First-principles data

amorphous multicomponent oxide with In, Ga and Zn cations in a mole ratio of 1:2:1, Ga atom (bonded to 4 O; 3.61 Å from the defect) at an O vacancy holding one H (charge +1; as H on metal; the missing O was bonded to 1 In and 2 Ga; nearest metals Ga at 1.8 Å, Ga at 2.2 Å, In at 3.3 Å, In at 3.4 Å and Ga at 3.5 Å) by r2SCAN (remark: such values missed their lab check; a learned potential made the glass) -> ⁷¹Ga C_Q 16.3 MHz, asymmetry parameter of the nuclear quadrupole interaction 0.84
CH3C-covered Al-terminated NiAl(100), periodic surface cell of 1.0 square nanometres by r2SCAN+rVV10//rev-vdW-DF2 (remark: not checked against measurements) -> average formation energy per adsorbate at a coverage of 1.0 nm⁻², relative to gas-phase CH4 and H2 1.60 eV, average formation energy per adsorbate at a coverage of 2.0 nm⁻², relative to gas-phase CH4 and H2 1.63 eV, average formation energy per adsorbate at a coverage of 3.0 nm⁻², relative to gas-phase CH4 and H2 1.78 eV, average formation energy per adsorbate at a coverage of 4.0 nm⁻², relative to gas-phase CH4 and H2 2.01 eV, average formation energy per adsorbate at a coverage of 5.0 nm⁻², relative to gas-phase CH4 and H2 2.13 eV, average formation energy per adsorbate at a coverage of 6.0 nm⁻², relative to gas-phase CH4 and H2 2.19 eV
B on Si's site with added H near the interface of pseudomorphic Si0.75Ge0.25 on Si(001), 3.4 Å deep in Si0.75Ge0.25, measured from interface 1 by HSE06 (remark: one site in one model; one charge is only metastable; the passivant doesn't stay bonded at the defect; this method missed its lab check) -> E(0/-2) − E_V, with E_V of Si0.75Ge0.25 0.99 eV
gas-phase proton-transfer reaction BI(CH3)2 + HI → BI2CH3 + CH4 by ωB97M-V//ωB97X-D3(BJ) -> Eckart tunneling correction factor for the highest transition state at 100 °C 1.7, Eckart tunneling correction factor for the highest transition state at 200 °C 1.4, Eckart tunneling correction factor for the highest transition state at 300 °C 1.3, Eckart tunneling correction factor for the highest transition state at 400 °C 1.2
monoclinic ZrO2, Sc-H pair (Sc_Zr–H_i), charge +1, spin 1/2, about C1 symmetry, nucleus: O with 3 Zr at 2.06 to 2.17 Å, 2.8 Å from the atom with the most spin by DD-PBE0 on HSE06 geometries (remark: a lower, rearranged state exists) -> isotropic part of the ¹⁷O hyperfine tensor -3.72 MHz, anisotropic ¹⁷O hyperfine coupling constant b (A∥ = a + 2b) -5.02 MHz, ¹⁷O C_Q 0.63 MHz, atomic spin population (Voronoi partitioning) 0.028 electrons
the transition state of the gas-phase protolysis MoBr4 + N2H4 → Mo(NH2NH)Br3 + HBr, triplet path by ωB97X-D3(BJ) -> length of the developing hydrogen–bromine bond 1.48 angstrom, BO_Mayer(H–Br) of the forming bond 0.83
AlSb (space group F-43m), Al primary knock-on atom (PKA), struck atom bonded to 4 Sb, 18.8 eV transferred, single event, 144 atoms per cell, 0 K, initial momentum along [-1 -0.72 0.65], 11° off the direction to a bonded atom, Sb lying 2.6 Å downrange at a lateral offset of 0.5 Å by HSE06 on r2SCAN geometries (remark: not checked against measurements) -> trajectory's peak potential energy above that of the defect-free crystal 14.76 eV
a-In-Zn-O (cation ratio In:Zn = 2:1), In atom (bonded to 6 O; 3.05 Å from the defect) at an O vacancy holding two H (charge +2; as one H on metal and a hydroxyl; the missing O was bonded to 4 In; nearest metals In at 1.9 Å, In at 2.0 Å, In at 2.4 Å, In at 2.6 Å and In at 3.3 Å) by r2SCAN (remark: such values missed their lab check, which had only other elements; a learned potential made the glass; includes a lasting rearrangement of the glass) -> ¹¹⁵In NQCC (C_Q) -100 MHz, asymmetry parameter of the nuclear quadrupole interaction 0.85
amorphous Al2O3 between TaN(001) electrodes with 4.8 more O per nm², O atom (bonded to 3 Al at 1.79 to 1.97 Å; 2.6 Å from the defect's centre; 3.8 Å into the amorphous Al2O3 from the electrode's outer plane) at F on O's site (2.1 Å into the amorphous Al2O3 from the electrode's outer plane) in a stack by r2SCAN ΔSCF (remark: atoms' shifts narrowly missed their lab check; one small model of the interface; the stack has a lower, rebuilt form) -> ΔE_B(O 1s) relative to the same atom in the defect-free system 0.31 eV
bare NiO(100), etch step CCl4(g) → CCl3 (on 2 Ni) + Cl (on 1 Ni), where the CCl3 is held only through its Cl, with no bond from its C to the surface (CCl4 breaking its C-Cl bond), 1.38 nm² cell by RPBE//r2SCAN+rVV10 (remark: not checked against measurements; a spin crossing wasn't calculated; no Hubbard U) -> intrinsic activation energy (relative to the adsorbed reactant) 0.38 eV, relative energy of the transition state, with the separated reactants as zero 0.78 eV, reverse activation barrier, E_a,rev 0.11 eV, largest cumulative energy rise between any state and a later one on the reaction pathway 0.78 eV
polar Pca2₁ phase of Hf0.5Zr0.5O2 with 12.5 cat.% Y and compensating vacancies on 3.12% of O sites, (001)-oriented film at 0% biaxial strain, single Hf14Zr14Y4O62 special quasirandom structure by r2SCAN+rVV10 -> average polar distortion amplitude per anion, measured from the fluorite positions 0.236 angstrom
non-crystalline Ta2O5 carrying 4.7 OH per nm² of surface, surface O atom (bonded to 2 Ta, and to Al of the adsorbate; 2.5 Å below the adsorbate-free surface's top heavy atom) beside the adsorbed product of the step O-H* + O-AlEt2* → (O)2AlEt* + C2H6 (earlier: AlEt3 monomer binds at O-H and loses Et as C2H6), surface concentration Γ = 0.79 nm⁻² by r2SCAN on r2SCAN+rVV10 geometries (remark: one small patch, and a learned potential made the glass; the surface is metastable, as it has a lower form; the product may have lower forms) -> O Bader charge (ground state) -1.31 e, O Bader charge (core-hole state, incl. hole charge) -0.79 e